{"formula": "P63/mmc Hf(0001) on F-43m GaP(110)", "xc": "r2SCAN+rVV10", "shortest film–substrate distance [angstrom]": 2.44, "interfacial dipole shift [eV]": 0.0184}
{"formula": "Fm-3m Al(111) on Pnma BiF3(100)", "xc": "r2SCAN+rVV10", "shortest film–substrate distance [angstrom]": 1.72, "interfacial dipole shift [eV]": -0.857}
{"formula": "C15 PrPt₂(100)/stannite-type Ag₂ZnSnS₄(001) interface", "xc": "r2SCAN+rVV10", "shortest film–substrate distance [angstrom]": 2.75, "interfacial dipole shift [eV]": -1.64}
{"formula": "hexagonal VB₂(101̄1)/cubic CdS(110) interface", "xc": "r2SCAN+rVV10", "shortest film–substrate distance [angstrom]": 1.87, "interfacial dipole shift [eV]": 0.498}
{"formula": "cubic perovskite SrMnO₃(111)/orthorhombic PtF₄(010) interface", "xc": "r2SCAN+rVV10", "shortest film–substrate distance [angstrom]": 1.96}
{"formula": "body-centered cubic V(110)/rhombohedral Ga₂O₃(0001) interface", "xc": "r2SCAN+rVV10", "shortest film–substrate distance [angstrom]": 2.13, "interfacial dipole shift [eV]": 1.12}
{"formula": "hcp Er(101̄0)/hexagonal AlN(112̄0) interface, coincidence cell 4", "xc": "r2SCAN+rVV10", "shortest film–substrate distance [angstrom]": 2.28, "interfacial dipole shift [eV]": 0.0429}
{"formula": "C49 ZrSi₂(021)/hexagonal SrCuAs(112̄0) interface, coincidence cell 3", "xc": "r2SCAN+rVV10", "shortest film–substrate distance [angstrom]": 2.22, "interfacial dipole shift [eV]": 1.87}